Calculated properties

Y5Zr3N8 (R-3m) was studied in MS1, where its density of electronic states g(E) within roughly 0.4 eV on either side of the Fermi level equals 0.209 states/eV per atom.